Calculations on MgPdTe in F-43m with DFT-PBEsol yield a Poisson's ratio from the Hill-averaged bulk and shear moduli of 0.368, a polycrystalline longitudinal sound velocity of 4.204 km/s, a S-wave velocity of the polycrystalline material of 1.922 km/s and an elastic-constant Debye temperature TD of 232.9 K.
Calculations on Hf2ZrPt3Ni3Zn3 in Imm2 with DFT-PBEsol yield a formation energy of -0.6 eV atom⁻¹.
Calculations on In2GaNAs2 in Imm2 with DFT-r2SCAN yield a crystal density of 5.945 g/cm3, a mean NN distance of 2.260 Å, a lattice parameter a of 3.882 Å, a unit cell dimension b of 12.10 Å, a length of lattice vector c of 5.509 Å and a N-site bond length averaged over the 4 nearest neighbours of 2.168 Å.
Calculations on CsKAu2F8 in Imm2 with DFT-r2SCAN yield a hole eff. mass (directional harmonic avg.) of 2.460 m_e.
With DFT-r2SCAN, we obtain for BaLaTe2 in R-3m an atomic volume of 38 Å3/atom.
With DFT-r2SCAN, we obtain for Cu3VS3Se in R3m an atomic volume of 20 Å3/atom.
Calculations on GaAl2As3 in I-4m2 with DFT-HSE06 yield a calculated energy gap of 2.1 eV.
Calculations on MgGa2Al2 in I4/mmm with MACE-MPA-0 (machine-learned potential) (remark: without LO-TO splitting) yield a highest-frequency Γ mode without LO–TO splitting of 269 cm^-1.
With DFT-HSE06, we obtain for LaYGeMoO8 in I-4 (remark: doubtful: the cell and its end members may not have kept one structure) an E_mix (ref. La2GeMoO8 and Y2GeMoO8, both I-4) of 13.72 meV/atom.
With DFT (LDA), we obtain for Cd5SSe3Te in R3m an electronic DOS in a window of about ±0.2 eV centered on the Fermi energy of 0.203 states/eV per atom.
Calculations on Ba3Bi2 in R-3 with mBEEF yield a calculated energy gap of 0.3 eV.
Calculations on Nb2TaMo4 in R3m with DFT-PBEsol yield a min. optical phonon freq. at Γ (imag. as negative) of 147.1 cm^-1, a phonon-limited in-plane resistivity ρab at room temperature of 5.557 μΩ·cm, a phonon-induced electrical resistivity in the c direction at room temperature of 6.333 μΩ·cm, an electron-phonon coupling parameter of 0.251 and a conduction-electron mean free path at room temperature of 15.70 nm.